{"compound": "Fe6InGaB", "space_group": "P-6", "method": "LDA", "energy of mixing from Fe6Ga2B and Fe6In2B in the P-62m structure [meV/atom]": 21.32}